Simulation summary

compound  symmetry  system  theory  remark  result  experiment
trigonal Mo$_{6}$B$_{2}$Ge  P312  -  MS-PBEl  -  volume 14.9 A^3/atom  -
CaCdYZn  P4mm  -  PBEsol  -  density of electronic states g(E) within roughly 0.2 eV on either side of the Fermi level 0.770 states/eV per atom; average electron speed at the Fermi level 3.799 10⁵ m/s; polycrystalline shear modulus in the Voigt-Reuss-Hill approximation 27.29 GPa; Young's modulus (Voigt–Reuss–Hill average) 68.81 GPa; C$_{11}$ 68.19 GPa; C$_{12}$ 37.93 GPa  -
tetragonal LaAg$_{2}$  I4/mmm  -  PBEsol  -  bulk elastic modulus 70 GPa  -
orthorhombic MgLaNO  Pmc2$_{1}$  -  HSE06  -  bulk elastic modulus 93 GPa  -
AgCu  Pm-3m  on the lattice of PdCu  PBEsol  -  density of electronic states g(E) within roughly 0.2 eV on either side of the Fermi level 0.269 states/eV per atom; average electron speed at the Fermi level 12.98 10⁵ m/s  -
tetragonal YCuOSe  P4/nmm  -  HSE06  -  volume 16.4 A^3/atom  -
hexagonal aluminium nitride  P6$_{3}$/mmc  -  MEAM (force field)  -  E − E$_{WZ}$ 222.7 meV per atom  -
trigonal Cd$_{3}$Be$_{3}$Se$_{5}$Te  P3m1  -  PBEsol  -  electron band mass 0.14 m_e  -
hexagonal CsBaCO$_{3}$F  P$\bar{6}$m2  -  vdW-DF2  -  E$_{form}$ -2.66 eV per atom  -
MgAg2SiS4  P-42m  -  PET-OMat-S (machine-learned potential)  -  polycrystalline shear modulus in the Voigt-Reuss-Hill approximation 19.06 GPa; Young's modulus (Voigt–Reuss–Hill average) 51.50 GPa; C$_{11}$ 75.02 GPa; C$_{12}$ 48.54 GPa; C$_{13}$ 47.77 GPa; C$_{33}$ 79.43 GPa  -
trigonal ordered Sc$_{0.25}$Ga$_{0.5}$Al$_{0.25}$N  P3m1  -  PBEsol  -  lowest ω$_{opt}$(Γ) (< 0 if imaginary) 92.49 cm^-1; one-third of the trace of the high-frequency dielectric tensor 5.933; orientationally averaged refractive index in the long-wavelength limit 2.436; double refraction (n$_{e}$ − n$_{o}$) 0.002  -
tetragonal MgNiO$_{2}$  I4$_{1}$/amd  (001)-plane biaxial strain: +2%, cell clamped out of plane  r2SCAN  not the ground state  lowest ω$_{opt}$(Γ) (< 0 if imaginary) 189.2 cm^-1  -
MgIn2SeS3  P1  +2.4% uniaxial strain along [100]  r²SCAN0+SOC  -  calculated min. direct gap 3.621 eV  -
orthorhombic PdTeSe  Pmn2$_{1}$  -  r2SCAN  -  density of electronic states g(E) within roughly 0.2 eV on either side of the Fermi level 0.484 states/eV per atom; free-carrier plasma energy averaged over all directions 3.672 eV; orientation-averaged ρλ product 19.40 10⁻¹⁶ Ω m²  -
cubic CrAg$_{3}$Te$_{4}$  P$\bar{4}$3m  -  r2SCAN  -  E$_{form}$ -0.07 eV per atom  -
ilmenite-type magnesium metagermanate  -  -  PET-OMAD-S (machine-learned potential)  -  C$_{44}$ 81.41 GPa; Poisson's ratio (Hill) 0.269; longitudinal sound speed in the polycrystalline material 7.815 km/s; polycrystalline shear wave velocity 4.394 km/s; elastic Debye temperature θ$_{D}$ 680.3 K  longitudinal speed of sound 7.97 km/s (ilmenite structure, polycrystal), transverse speed of sound 4.21 km/s (ilmenite structure, polycrystal)
NiAuIn4  P4/mmm  -  r2SCAN  -  E$_{form}$ -0.25 eV per atom  -
hexagonal tripotassium bismuthide  P6$_{3}$/mmc  -  WC  doubtful: the gap is so narrow that the bands may be crossed or inverted  calculated min. direct gap 0.126 eV  -
cubic Be$_{4}$Te$_{3}$O  P$\bar{4}$3m  -  PBEsol  without LO-TO splitting  highest-frequency Γ mode without LO–TO splitting 553 cm^-1  -
GeGa2O4  Ama2  -  RS-DDH  -  calculated bandgap energy 5.62 eV  -
Ta4GaGeC2  P-6m2  -  PET-OMat-S (machine-learned potential)  -  polycrystalline shear modulus in the Voigt-Reuss-Hill approximation 105.0 GPa; Young's modulus (Voigt–Reuss–Hill average) 267.3 GPa; C$_{11}$ 309.2 GPa; C$_{12}$ 120.7 GPa; C$_{13}$ 148.5 GPa; C$_{33}$ 311.0 GPa  -
In2AlP2Sb  P3m1  -  PET-OMat-S (machine-learned potential)  -  lowest ω$_{opt}$(Γ) (< 0 if imaginary) 40.35 cm^-1  -
hexagonal MgAuAs  P6$_{3}$mc  -  HSE06  -  calculated bandgap energy 0.00 eV  -
rhombohedral CsAsSTe  R3m  -  GAM  -  lowest ω$_{opt}$(Γ) (< 0 if imaginary) -100.7 cm^-1  -